Simulation summary

Formula	Space group	System	Theory	Remark	Result
zircon-type hafnium(IV) silicate	-	Nb dopant on a Hf site (Nb(Hf)), Nb doping level: 25%	GGA-PBEsol	-	net spin magnetic moment per cell 1 μB; maximum spin magnetic moment on a single atom 0.531 μB
CaCu5-type lanthanum pentanickel	P6/mmm, hexagonal	neutral La vacancy (V(La)), 36-site supercell	PW91	doubtful	net spin magnetic moment per cell 9.369 μB
defect chalcopyrite zinc aluminum selenide	-	neutral Al vacancy (V(Al)) (site 1 of 2), 35-site supercell	GGA-PBE	-	net spin magnetic moment per cell 0.999 μB; maximum spin magnetic moment on a single atom 0.275 μB
CaBe2CS	P3m1, trigonal	P dopant on a S site (P(S)), at a (0001) biaxial strain of +1.2% (ordered structure's axes), site fraction 1/6	AM05	doubtful	net spin magnetic moment per cell 0.000 μB; maximum spin magnetic moment on a single atom 0.000 μB
W2Mo2Se7Te	Cm, monoclinic	neutral Mo-on-Se antisite (Mo(Se)) (site 1 of 7), 24-site supercell	LDA	-	net spin magnetic moment per cell 2 μB; maximum spin magnetic moment on a single atom 1.593 μB
Sr2NCl (strontium nitride chloride)	R-3m, rhombohedral	C dopant on a N site (C(N)), doped at 1 in 7, biaxially strained by +1% in the (0001) plane	GGA-PBEsol	-	net spin magnetic moment per cell 1 μB
Ba3Ti2O7	Fmm2, orthorhombic	N dopant on an O site (N(O)) (site 3 of 3), 1 in every 14 substituted	r²SCAN	-	net spin magnetic moment per cell 1 μB
Sc3InN4	Pmmm, orthorhombic	C dopant on a N site (C(N)) (site 3 of 5), 1 in every 16 substituted	GGA-PBEsol	doubtful	net spin magnetic moment per cell 0.415 μB; maximum spin magnetic moment on a single atom 0.123 μB
zinc-blende TiC	F-43m	As substituting for C, 1 in 16	HSE03	doubtful	net spin magnetic moment per cell 0.001 μB; maximum spin magnetic moment on a single atom 0.001 μB
In2AlP2Sb	Imm2	neutral In vacancy (next to 4 P), 30-atom cell	HSE	doubtful	net spin magnetic moment per cell 1 μB
InGa3N4	P6_3mc, hexagonal	neutral In vacancy (V(In)), 32-site supercell	LDA	-	net spin magnetic moment per cell 2.939 μB; maximum spin magnetic moment on a single atom 0.706 μB
CaV2O6 (calcium metavanadate)	C2/m, monoclinic	neutral O vacancy (Vac(O)) (site 2 of 3), 27-site supercell	GGA-PBEsol	-	net spin magnetic moment per cell 2 μB
Zn3Si2GeN6	P31m	Al substituting for Si, 1 in 6	SCAN	doubtful: the moment doesn't fit the electron count, so bands are partly filled on this k-mesh	net spin magnetic moment per cell 0.705 μB; maximum spin magnetic moment on a single atom 0.124 μB
GaTaC2	R3m	neutral Ga-on-Ta antisite, 28-atom cell	GGA-PBE	doubtful: the moment doesn't fit the electron count, so bands are partly filled on this k-mesh	net spin magnetic moment per cell 1.113 μB; maximum spin magnetic moment on a single atom 0.114 μB
rutile-type vanadium difluoride	-	neutral H interstitial defect (H(i)), +0.5% biaxial strain in the (001) plane, 24-atom supercell	GGA-PBEsol	-	net spin magnetic moment per cell 23 μB
β-trisilicon tetranitride	-	neutral N vacancy (V(N)) (site 2 of 2), 28-site supercell	GGA-PBEsol	-	net spin magnetic moment per cell 1 μB; maximum spin magnetic moment on a single atom 0.049 μB